crystal	space group	case	functional	remark	result
(111)-oriented silicon in which every top surface atom carries one H atom	-	etch step (*Si)GeH2(OH) + HCl(g) → *SiH + GeH2Cl(OH)(g) (HCl breaking the last Ge-Si back bond), 1.15 nm² cell	RPBE//r2SCAN+rVV10	r2SCAN+rVV10 missed its lab check on barriers	activation energy E_a with respect to the adsorbed reactant state 1.88 eV; ΔE‡ measured from the separated reactants 1.76 eV; E(TS) − E(adsorbed products) 2.26 eV
fcc Rh	-	tungsten–vacancy pair, in the lowest form on its migration path	RPBE	a rival form or path lies close; the same calculation in PBEsol missed its lab check	relaxation volume -3.1 Å3
gas-phase reaction GaH2(hmds) → GaH2 + hmds	-	hmds: bis(trimethylsilyl)amido	ωB97M-V//PBE0-D3(BJ)	not checked against measurements	bond dissociation enthalpy at 298 K 401.5 kJ mol⁻¹; free energy change ΔG for the reaction at 298 K, 1 bar 347 kJ mol⁻¹; free energy change ΔG for the reaction at 500 K, 1 bar 310 kJ mol⁻¹; free energy change ΔG for the reaction at 700 K, 1 bar 275 kJ mol⁻¹
CH3CHCH3* → CH3CCH3* + H* on the Si-terminated NiSi2(111) surface	-	-	RPBE//rev-vdW-DF2	-	E_a from the adsorbed reactant 1.97 eV
w-Al0.67Sc0.33N:La with La at 16.7% of cation sites	-	(0001) film at -3% biaxial strain, one quasi-random Al24Sc16La8N48 cell	r2SCAN+rVV10	-	effective coordination number of aluminum 4.0; average length of bonds to Al 1.911 angstrom; effective coordination number of scandium 4.0; average length of bonds to Sc 2.090 angstrom; effective coordination number of lanthanum 4.0; average length of bonds to La 2.348 angstrom
BH3* dissociation to BH2* + H* on F/Mo(110) with 7.1 F atoms/nm²	-	1.12 nm² cell	optB88-vdW//rev-vdW-DF2	not checked against measurements; the layer rearranges into a higher form than its reference, and a lower one may exist	energy of reaction with all species adsorbed separately -0.03 eV
α-cristobalite SiO2(101) with 4.9 single silanols per nm²	-	Cl atom (in Cl3H2Hf2O3; bonded to Hf; accepting an H bond from O; one of 3 alike) of the adsorbed product of the step Hf-O-H* + HfCl4 → Hf-O-HfCl3* + HCl (earlier: HfCl4 binds at O-H and loses Cl as HCl, then H2O replaces the grafted group's Cl with OH, releasing HCl (three times)), coverage 0.61 per nm²	r2SCAN on r2SCAN+rVV10 geometries	the product may have lower forms	atoms-in-molecules (AIM) charge on Cl in the ground state -0.67 e; Q_Bader of Cl (final state, incl. core-hole charge) 0.07 e; Bader electrons gained by the adsorbate upon core-hole creation (overestimates the charge transfer) 0.08; peak-to-peak variation of the initial-state chlorine 2p3/2 shift among like atoms 0.27 eV
amorphous In-Ga-Zn-O (In:Ga:Zn = 1:4:1)	-	O atom (bonded to 1 In, 1 Ga and 1 Zn; 3.10 Å from the defect) at an O vacancy (charge 0; the missing O was bonded to 3 Ga; nearest metals Ga at 1.4 Å, Ga at 1.6 Å, Ga at 2.1 Å, Ga at 2.8 Å and Ga at 3.4 Å)	LAK on r2SCAN geometries	such values missed their lab check; a learned potential made the glass	¹⁷O C_Q 4.84 MHz
amorphous Al2O3 with 7.2 OH per nm²	-	reaction WF6 → WF5* + F* at a full inhibitor layer of acetic acid (bound by AcOH + OH* → C2H3O2* + H2O; 5.4 per nm²), 1.11 nm² cell	r2SCAN+rVV10	not checked against measurements; one patch of a glass that a learned potential made; other bonds change too; the reference layer relaxed to a lower form; the slab has a lower form	energy of the adsorbed products relative to the separated reactants 0.13 eV
aqueous-phase Ge–H bond cleavage by H2O in a Ge(GeH3)(OH)2–H cluster representing germanium	-	3 further explicit waters, in pure water, associative path	ωB97M-V/SMD//B3LYP-D4	this method missed its lab check; in ωB97M-V/SMD it lies below a neighboring minimum, so is no barrier from that side	ΔG‡(TS1) relative to separated reactants (Ge–O formation + 2 H transfers, 25 °C) 94.3 kJ mol⁻¹
adsorbed HI on the Si-terminated (011) facet of PtSi (axes chosen so that b < a < c)	-	-	optB88-vdW//rev-vdW-DF2	the same calculation in rev-vdW-DF2 missed its lab check on binding energies; some starts fell apart, so it may be short-lived	ΔG_ads (harmonic approximation, 200 °C, 10 Pa) 0.69 eV; ΔG_ads (harmonic approximation, 300 °C, 10 Pa) 0.89 eV; ΔG_ads (harmonic approximation, 400 °C, 10 Pa) 1.09 eV
clean Au(111) single-crystal surface	-	ordered monolayer of the thiol C2H6S (R-SH → RS* + ½ H2, R = ethyl), 4.58 molecules per nm², 1 per cell	rev-vdW-DF2	not checked against measurements; without the metal adatoms that real thiolates bind; without the herringbone reconstruction	reaction energy per molecule relative to the uncoated surface and gas-phase molecules (negative = favorable) -0.68 eV; ΔE_rxn per unit area (vs uncoated surface + gas, negative if exothermic) -3.1 eV/nm²
hexagonal AlN	P63mc	struck N lattice atom, wurtzite structure, bonded to 4 Al, 192-atom cell at 0 K, kicked about 3° off [0001], 69° from pointing at a bonded neighbour, on a line that passes 0.2 Å from the Al atom 3.1 Å ahead, one trajectory after a recoil of 74 eV	RPBE on r2SCAN geometries	not checked against measurements	highest potential energy of any trajectory frame, referenced to the ideal crystal 51.99 eV
gas-phase reaction W(CO)5(NCMe) → W(CO)5 + MeCN	-	NCMe: acetonitrile	a collision-limit estimate on ωB97M-V//PBE0-D3(BJ)	not checked against measurements	log10 of the upper limit to the high-pressure-limit rate constant (s⁻¹) at 200 °C 2.8; log10 of the upper limit to the high-pressure-limit rate constant (s⁻¹) at 300 °C 5.5; log10 of the upper limit to the high-pressure-limit rate constant (s⁻¹) at 400 °C 7.4
slab model of the monoclinic HfO2 (001) surface (P21/c, free-standing, 6 cation layers)	-	with 2 HF taken up on each face per 26 Å² cell	one-shot HSE06 on r2SCAN+rVV10 orbitals and geometries	not checked against measurements; sensitive to the arrangement of H; the k-mesh can miss a band edge	electron affinity from the bulk band edge for the surface with the higher vacuum level 2.90 eV; E_vac − E_CBM(bulk) at the face with the lower vacuum level 2.33 eV
non-crystalline Si3N4 with 4.3 surface NH2 and 4.3 surface NH per square nanometer	-	reaction N-H* + HfCl4 → N-HfCl3* + HCl at a full inhibitor layer of trichloro(propyl)silane (bound by Si(nPr)Cl3 + H* → SiC3H7Cl2* + HCl; 2.6 per nm²), 1.16 nm² cell, gas at 10 Pa	transition-state theory on optB88-vdW//r2SCAN+rVV10	not checked against measurements; an unconfirmed saddle; its edge-sharing tetrahedra may be unusually reactive; one patch of a glass that a learned potential made; the slab has a lower form; with estimated vibrations	Arrhenius activation energy at 250 °C, relative to the adsorbed state 2.16 eV; log10 of the forward rate constant from the adsorbed state (s⁻¹) at 250 °C -7.7; log10(k_−1/s⁻¹) for the reverse step at 250 °C 3.6; lg of the reactive collision probability at the surface at 250 °C -18.7
dissociative ionization of gaseous LaF3 into LaF2 + F⁺ + 2 e⁻ by electron impact	-	-	CCSD(T)//ωB97X-D3(BJ)	not checked against measurements	0 K thermochemical threshold energy 23.99 eV
NH overlayer on the Si-terminated (011) face of IrSi (b < a < c axis setting)	-	1.57 nm² cell	rev-vdW-DF2	not checked against measurements; the surface itself rearranges; the thin slab's top layer has slid	adsorbate formation energy averaged over the layer, 13.3 nm⁻², with chemical potentials set by NH3(g) and H2(g) 0.41 eV
(CH3)2NNH2* → CH3N(CH2)NH2* + H* on EtCp-precovered Ru(0001) (1.9 EtCp/nm²)	-	1.59 nm² cell	harmonic transition-state theory on rev-vdW-DF2	this method missed its lab check on clean surfaces' barriers; may be too fast, as any rise to the separated fragments isn't counted	log10 k_f(200 °C) in s⁻¹ 6.0; log10 k_f(300 °C) in s⁻¹ 7.1; log10 k_f(400 °C) in s⁻¹ 7.9
Os⁻ formation from gas-phase OsBr⁻ by bromine atom loss	-	-	ωB97M-V//ωB97X-D3(BJ)	not checked against measurements; includes a large, rough spin-orbit shift	fragmentation energy at 0 K 3.93 eV
Al(100) + 6.3 F/nm² (adsorbed on the bare surface)	-	1.27 nm² cell	r2SCAN+rVV10	a rebuilt layer, which a real surface needn't reach; from a provisional projection	ICOHP_avg before modification (unbroken backbonds to Al neighbors, lifted surface Al coordinated to 3 added F) -2.58 eV; post-modification mean ICOHP of intact back-bonds to Al, for lifted surface Al bonded to 3 added F -4.66 eV
4H-SiC	-	substitutional manganese on the silicon site, 4H polytype, charge -1, spin 2, on the quasi-cubic site of Si, about Cs symmetry, nucleus: C with 3 Si at 1.85 to 1.87 Å and 1 Mn at 2.01 Å, 2.01 Å from the atom with the most spin	HSE06	-	principal ¹³C hyperfine coupling constant of smallest magnitude -15.1 MHz; principal ¹³C hyperfine coupling constant of intermediate magnitude -15.3 MHz; largest-magnitude principal component of the carbon-13 HFC tensor -24.2 MHz; core-polarization contribution to the ¹³C isotropic hyperfine coupling constant 4.71 MHz
the aqueous cleavage of the Si-C bond of Si(OH)2F-CH2SiH3 (a cluster model of SiC or SiCO) by OH⁻	-	3 further explicit waters, etchant at 1 mol/L, associative path	DLPNO-CCSD(T)/CBS//B3LYP-D4 plus ωB97M-V/SMD solvation	this method missed its lab check; the change with temperature is unreliable	log10 of the reaction rate per bond in 1/s from the Eyring equation at 80 °C with 1 M etchant -4.4
Sb_Sc in Al3Sc(111) (Al/Sc-terminated, site depth 4.9 Å)	-	-	r2SCAN+rVV10 on rescaled rev-vdW-DF2 geometries	the same calculation in rev-vdW-DF2 missed its lab check on pure metals	ΔE_sub (Sb from SbH3(g) − 3/2 H2(g), Sc to Sc(s)) 2.76 eV